SOCl2/a-SiO2 with 4.1 surface OH groups per nm², coverage 0.69 × 10¹⁴ cm⁻², molecular state
functional: r²SCAN+rVV10
remark: one small patch, and a learned potential made the glass; the surface is metastable, as it has a lower form
deformation energy of the substrate: 0.05 eV
E_def(adsorbate): 0.01 eV
interaction energy of the deformed adsorbate and surface: -0.76 eV
ΔE_c,nl on adsorption (nonlocal dispersion term): -0.32 eV
change in zero-point energy upon adsorption: 0.02 eV
harmonic wavenumber of the highest-frequency adsorbate mode: 1211 cm^-1

HfBr4 adsorbate on dimerized Si0.5Ge0.5(100), 2×1 reconstruction, every dimer atom carrying exactly one H, coverage 0.82 × 10¹⁴ cm⁻², molecular state
functional: r²SCAN+rVV10
remark: one random arrangement of the alloy
deformation energy of the substrate: 0.04 eV
E_def(adsorbate): 0.14 eV
interaction energy of the deformed adsorbate and surface: -0.71 eV
ΔE_c,nl on adsorption (nonlocal dispersion term): -0.39 eV
change in zero-point energy upon adsorption: 0.01 eV
harmonic wavenumber of the highest-frequency adsorbate mode: 265 cm^-1

adsorbed MoCl5 on bare Ru(0001), coverage 0.99 × 10¹⁴ cm⁻², molecular state
functional: r²SCAN+rVV10
deformation energy of the substrate: 0.29 eV
E_def(adsorbate): 2.45 eV
interaction energy of the deformed adsorbate and surface: -8.69 eV
ΔE_c,nl on adsorption (nonlocal dispersion term): -0.96 eV
change in zero-point energy upon adsorption: 0.02 eV
harmonic wavenumber of the highest-frequency adsorbate mode: 353 cm^-1

NiCp2 adsorbed on bare Cu(111), coverage 1.14 per nm², intact
functional: r²SCAN+rVV10
deformation energy of the substrate: 0.02 eV
E_def(adsorbate): 0.02 eV
interaction energy of the deformed adsorbate and surface: -1.01 eV
ΔE_c,nl on adsorption (nonlocal dispersion term): -0.56 eV

Ti(OMe)4 adsorbed on bare anatase TiO2(101), coverage 0.86 × 10¹⁴ cm⁻², molecular state
functional: r²SCAN+rVV10
deformation energy of the substrate: 0.71 eV
E_def(adsorbate): 1.26 eV
interaction energy of the deformed adsorbate and surface: -4.65 eV
ΔE_c,nl on adsorption (nonlocal dispersion term): -0.70 eV

Pt(MeCp)Me3 adsorbed on hydroxylated monoclinic HfO2(-111), with 2.3 terminal OH, 2.3 bridging OH and 2.3 H2O per nm², coverage 0.76 per nm², intact
functional: r²SCAN+rVV10
deformation energy of the substrate: 0.07 eV
E_def(adsorbate): 0.05 eV
interaction energy of the deformed adsorbate and surface: -0.94 eV
ΔE_c,nl on adsorption (nonlocal dispersion term): -0.56 eV

Hf(NMe2)4 adsorbed on diamond(100)-(2×1), with one H on each dimer atom, coverage 0.99 × 10¹⁴ cm⁻², molecular state
functional: r²SCAN+rVV10
deformation energy of the substrate: 0.00 eV
E_def(adsorbate): 0.06 eV
interaction energy of the deformed adsorbate and surface: -0.72 eV
ΔE_c,nl on adsorption (nonlocal dispersion term): -0.66 eV

GaMe2(OiPr) adsorbed on hydroxylated α-Al2O3(0001), with 15.3 bridging OH per nm², coverage 0.73 × 10¹⁴ cm⁻², molecular state
functional: r²SCAN+rVV10
deformation energy of the substrate: 0.43 eV
E_def(adsorbate): 0.84 eV
interaction energy of the deformed adsorbate and surface: -3.08 eV
ΔE_c,nl on adsorption (nonlocal dispersion term): -0.55 eV